WZrTa2Ge2 [I4mm] by WC => N(E) within ~0.2 eV of EF 0.567 states/eV per atom
HfPd2Cu [P4/mmm, tetragonal] by HSE06 => N(E) within ~0.2 eV of EF 0.537 states/eV per atom, avg. Fermi velocity vF 4.417 10⁵ m/s
W2IrCo [Pmmm, orthorhombic] by LDA => N(E) within ~0.2 eV of EF 0.566 states/eV per atom, avg. Fermi velocity vF 4.768 10⁵ m/s
ZrP [R3m] by rSCAN => N(E) within ~0.2 eV of EF 0.225 states/eV per atom, avg. Fermi velocity vF 3.567 10⁵ m/s
Al4PNSb2 [P-4m2, tetragonal] by MS2 => N(E) within ~0.2 eV of EF 0.080 states/eV per atom
B2 CoGa [Pm-3m], +6.75% shear strain between [001] and [110] by MS2 => N(E) within ~0.2 eV of EF 0.561 states/eV per atom, avg. Fermi velocity vF 2.373 10⁵ m/s, strain energy Es 21.58 meV atom⁻¹, σ_shear 8.383 GPa
InGa4AsSb4 [R3m] by HSE06 => N(E) within ~0.2 eV of EF 0.026 states/eV per atom
BaYZn4 [Immm, orthorhombic] by GGA-PBEsol => N(E) within ~0.2 eV of EF 0.822 states/eV per atom
Y3Al4Ge2 [P-62m, hexagonal] by GGA-PBEsol => N(E) within ~0.2 eV of EF 0.431 states/eV per atom, shear modulus (VRH average) 52.11 GPa, aggregate Young's modulus Y (VRH) 129.6 GPa, elastic modulus C11 141.7 GPa, elastic modulus C12 54.73 GPa, elastic modulus C13 55.68 GPa
Ag4SnSb [P4/mmm, tetragonal], +0.5% biaxial strain in the (110) plane by HSE06 => N(E) within ~0.2 eV of EF 0.350 states/eV per atom
RuCo2Ag [P3m1, trigonal] by HSE06 (remark: doubtful) => N(E) within ~0.2 eV of EF 0.321 states/eV per atom, spin polarisation near the Fermi level -4.73 %, largest atomic spin magnetic moment 2.173 μ_B
W3Mo3Ru2 [P-4m2] by r²SCAN => N(E) within ~0.2 eV of EF 1.008 states/eV per atom
LaCuZn2 [R3m, rhombohedral], on the lattice of LaPtZn2 by rMS-RPBEl => N(E) within ~0.2 eV of EF 0.760 states/eV per atom, avg. Fermi velocity vF 3.621 10⁵ m/s
CoIr7 [Fm-3m, cubic] by WC => N(E) within ~0.2 eV of EF 1.220 states/eV per atom, spin polarisation near the Fermi level 15.71 %, largest atomic spin magnetic moment 1.525 μ_B
Sc2Zr2Cu [I4/mmm, tetragonal] by GGA-PBEsol => N(E) within ~0.2 eV of EF 1.297 states/eV per atom, shear modulus (VRH average) 36.37 GPa, aggregate Young's modulus Y (VRH) 95.57 GPa, elastic modulus C11 147.2 GPa, elastic modulus C12 43.34 GPa, elastic modulus C13 69.72 GPa
ZnTi [P-6m2] by r2SCAN+rVV10 => N(E) within ~0.2 eV of EF 0.815 states/eV per atom